Simulation summary

Within r²SCAN on HSE06 geometries, a complex of fluorine on the oxygen site and a vacancy on the oxygen sublattice in A-type La2O3 (charge -3, spin 1, on the O site with 6 La at a mean 2.73 Å and the O site with 4 La at a mean 2.39 Å, about C1 symmetry, nucleus: La with 6 O at 2.31 to 2.72 Å and 1 F at 2.95 Å, 3.83 Å from the atom with the most spin) (remark: hardly checked against measurements for such a metal; the ground state is unsure; the orbital term is left out, and may be large; the isotropic part lacks core polarization) is found to have a ¹³⁹La Fermi contact hyperfine coupling of 117 MHz and an anisotropic ¹³⁹La hyperfine coupling constant b (A∥ = a + 2b) of 11.8 MHz.